Simulation summary

When O in place of one Ta atom 1.2 Å below the Si-terminated TaSi2(10-12) surface (O relaxes off the site) is calculated with r2SCAN+rVV10 on rescaled rev-vdW-DF2 geometries (remark: the same calculation in rev-vdW-DF2 missed its lab check on pure metals; metastable, as the impurity lies lower away from the site), the substitution energy (O taken from gaseous H2O minus H2, Ta returned to solid Ta) is 1.76 eV and the segregation energy (from the like site 4.2 Å deep, negative if this site is favored) is -2.45 eV.

We ran RPBE on rescaled rev-vdW-DF2 geometries on Ag in place of one W atom 4.4 Å below the W(110) surface (remark: the same calculation in rev-vdW-DF2 missed its lab check on pure metals) and found that its substitution energy (Ag taken from solid Ag, W returned to solid W) is 2.50 eV.

When Nb in place of one Al atom 4.9 Å below the Al/Sc-terminated Al3Sc(111) surface is calculated with BEEF-vdW on rescaled rev-vdW-DF2 geometries (remark: the same calculation in rev-vdW-DF2 missed its lab check on pure metals), the substitution energy (Nb taken from solid Nb, Al returned to solid Al) is 1.14 eV.

We ran BEEF-vdW on rescaled rev-vdW-DF2 geometries on aluminum replacing one host atom in the outermost plane of the ruthenium (10-10) surface (remark: the same calculation in rev-vdW-DF2 missed its lab check on pure metals) and found that its substitution energy (Al taken from solid Al, Ru returned to solid Ru) is -1.73 eV and its segregation energy (from the like site 4.6 Å deep, negative if this site is favored) is -1.05 eV.

We ran RPBE on rescaled rev-vdW-DF2 geometries on In in place of one Mo atom 4.4 Å below the Mo(110) surface (remark: the same calculation in rev-vdW-DF2 missed its lab check on pure metals) and found that its substitution energy (In taken from gaseous InH3 minus 3/2 H2, Mo returned to solid Mo) is -0.61 eV.

We ran rev-vdW-DF2 on the Cu(110) slab with a single Ru-for-Cu substitution at 1.2 Å depth (remark: this method missed its lab check on pure metals) and found that its substitution energy (Ru taken from solid Ru, Cu returned to solid Cu) is 1.08 eV and its segregation energy (from the like site 3.7 Å deep, negative if this site is favored) is 0.15 eV.

We ran rev-vdW-DF2 on magnesium replacing one host atom in the outermost plane of the iridium (111) surface (remark: this method missed its lab check on pure metals) and found that its substitution energy (Mg taken from solid Mg, Ir returned to solid Ir) is -1.50 eV and its segregation energy (from the like site 4.4 Å deep, negative if this site is favored) is -1.01 eV.

We ran RPBE on rescaled rev-vdW-DF2 geometries on B in place of one Ti atom 1.8 Å below the Si-terminated C54-TiSi2(111) surface (axes a < b < c, B relaxes off the site) (remark: the same calculation in rev-vdW-DF2 missed its lab check on pure metals; the clean surface is partly reconstructed; a host atom moved far off its site; metastable, as the impurity lies lower away from the site) and found that its substitution energy (B taken from gaseous BH3 minus 3/2 H2, Ti returned to solid Ti) is 3.11 eV.

We ran RPBE on rescaled rev-vdW-DF2 geometries on S in place of one Al atom in the top plane of the Al/Co-terminated CoAl(110) surface (remark: the same calculation in rev-vdW-DF2 missed its lab check on pure metals) and found that its substitution energy (S taken from gaseous H2S minus H2, Al returned to solid Al) is 0.71 eV and its segregation energy (from the like site 4.1 Å deep, negative if this site is favored) is -2.15 eV.

When Pt_Al in CuAl₂(001) (θ phase, Al termination, depth 2.3 Å) is calculated with r2SCAN+rVV10 on rescaled rev-vdW-DF2 geometries (remark: the same calculation in rev-vdW-DF2 missed its lab check on pure metals), the substitution energy (Pt taken from solid Pt, Al returned to solid Al) is -1.17 eV and the segregation energy (from the like site 4.7 Å deep, negative if this site is favored) is -0.08 eV.

When Ti on Cu's site in amorphous Cu50Ta50 (mean over sites) is calculated with DFT (r2SCAN) (remark: not checked against measurements; a learned potential made the glass; only 2 sites gave a value), the substitution energy (against bulk Ti and bulk Cu) is 0.21 eV.

When In in place of one Ni atom in the top plane of the Ni-terminated δ-Ni2Si(100) surface (axes b < a < c, In relaxes off the site) is calculated with RPBE on rescaled rev-vdW-DF2 geometries (remark: the same calculation in rev-vdW-DF2 missed its lab check on pure metals; the clean slab may be magnetic), the substitution energy (In taken from gaseous InH3 minus 3/2 H2, Ni returned to ferromagnetic solid Ni) is -1.90 eV.

When substitutional In at the Al site 5.5 Å below the Al-terminated γ-TiAl(110) surface (indices of the four-atom cell) is calculated with r2SCAN+rVV10 on rescaled rev-vdW-DF2 geometries (remark: the same calculation in rev-vdW-DF2 missed its lab check on pure metals; the slab may have a lower magnetic state), the substitution energy (In taken from gaseous InH3 minus 3/2 H2, Al returned to solid Al) is -1.53 eV.

We ran BEEF-vdW on rescaled rev-vdW-DF2 geometries on Ga substituting for one W atom at a depth of 3.1 Å in Si-terminated tetragonal WSi₂(112) (remark: the same calculation in rev-vdW-DF2 missed its lab check on pure metals) and found that its substitution energy (Ga taken from gaseous GaH3 minus 3/2 H2, W returned to solid W) is 1.49 eV and its segregation energy (from the like site 5.1 Å deep, negative if this site is favored) is -0.44 eV.

When Ga in place of one Al atom 4.2 Å below the Al/Ni-terminated NiAl(110) surface is calculated with rev-vdW-DF2 (remark: this method missed its lab check on pure metals), the substitution energy (Ga taken from gaseous GaH3 minus 3/2 H2, Al returned to solid Al) is -0.92 eV.

We ran DFT (r2SCAN) on Ta substituting for Ru in amorphous Ru₃₇Ta₃₇N₂₆ (mean over sites) (remark: not checked against measurements; a learned potential made the glass; only 2 sites gave a value) and found that its substitution energy (against bulk Ta and bulk Ru) is -0.03 eV.